{"compound": "CeNiGa", "space_group": "Pnma", "method": "r2SCAN meta-GGA", "total magnetic moment per atom [μB per atom]": 0.00}
{"compound": "V2Co2Au", "space_group": "P4/mbm", "method": "r2SCAN meta-GGA", "total magnetic moment per atom [μB per atom]": 0.00}
{"compound": "Ag1 Gd2 Rb1 S4", "space_group": "No. 63", "method": "r²SCAN+rVV10", "total magnetic moment per atom [μB per atom]": 0.00}
{"compound": "F5 Fe1 In1", "space_group": "No. 71", "method": "r²SCAN+U", "total magnetic moment per atom [μB per atom]": 0.00}
{"compound": "Cu1 Eu1 O6 Se2", "space_group": "No. 15", "method": "r2SCAN meta-GGA", "total magnetic moment per atom [μB per atom]": 0.60}
{"compound": "Cl2 F1 V1", "space_group": "No. 12", "method": "r²SCAN+U+rVV10", "total magnetic moment per atom [μB per atom]": 0.00}
{"compound": "F4 Fe1 Tl1", "space_group": "No. 15", "method": "r²SCAN+U", "total magnetic moment per atom [μB per atom]": 0.00}
{"compound": "C24H24FeN6O2S2", "space_group": "No. 2", "method": "r²SCAN+rVV10", "total magnetic moment per atom [μB per atom]": 0.07}
{"compound": "K1 N1 Na1", "space_group": "No. 12", "method": "r²SCAN+rVV10", "total magnetic moment per atom [μB per atom]": 0.00}
{"compound": "Cl6 Cu2 Re1", "space_group": "No. 148", "method": "r²SCAN+rVV10", "total magnetic moment per atom [μB per atom]": 0.00}
{"compound": "C1 Cr1 Mo1", "space_group": "No. 14", "method": "r2SCAN meta-GGA", "total magnetic moment per atom [μB per atom]": 0.00}
{"compound": "LaSc5In4", "space_group": "P4/mmm", "method": "r2SCAN meta-GGA", "total magnetic moment per atom [μB per atom]": 0.01}
{"compound": "GdCo2Si2", "space_group": "I4/mmm", "method": "r2SCAN meta-GGA", "total magnetic moment per atom [μB per atom]": 0.00}
{"compound": "H4 I5 Np1", "space_group": "No. 1", "method": "r²SCAN+rVV10", "total magnetic moment per atom [μB per atom]": 0.00}
{"compound": "NaCeSe4", "space_group": "P4/nbm", "method": "r²SCAN+rVV10", "total magnetic moment per atom [μB per atom]": 0.17}
{"compound": "FeCo7", "space_group": "Pmmm", "method": "r2SCAN meta-GGA", "total magnetic moment per atom [μB per atom]": 1.95}